CoNiPt4 (P4/mmm, No. 123)
functional: r2SCAN
ωp: 6.99 eV
√⟨v_F²⟩: 5.63 ×10⁵ m/s
product of resistivity and mean free path: 6.86 ×10⁻¹⁶ Ω m²
minimum unscreened plasma frequency: 5.79 eV
ħω_p (max): 7.52 eV
ρλ product along the best axis: 5.83 ×10⁻¹⁶ Ω m²

MgV8O20 (Pm, No. 6)
functional: r2SCAN+U+rVV10
ωp: 0.34 eV
√⟨v_F²⟩: 0.69 ×10⁵ m/s
product of resistivity and mean free path: 335 ×10⁻¹⁶ Ω m²
minimum unscreened plasma frequency: 0.06 eV
ħω_p (max): 0.58 eV
ρλ product along the best axis: 122 ×10⁻¹⁶ Ω m²

Y2NbPt3Ge4 (P-4m2)
functional: r2SCAN
ωp: 3.32 eV
√⟨v_F²⟩: 4.89 ×10⁵ m/s
product of resistivity and mean free path: 24.9 ×10⁻¹⁶ Ω m²
minimum unscreened plasma frequency: 1.03 eV
ħω_p (max): 4.00 eV
ρλ product along the best axis: 17.2 ×10⁻¹⁶ Ω m²

YMg2Rh2 (P4/mbm, No. 127)
functional: r2SCAN
ωp: 3.79 eV
√⟨v_F²⟩: 5.71 ×10⁵ m/s
product of resistivity and mean free path: 20.3 ×10⁻¹⁶ Ω m²
minimum unscreened plasma frequency: 3.18 eV
ħω_p (max): 4.78 eV
ρλ product along the best axis: 12.9 ×10⁻¹⁶ Ω m²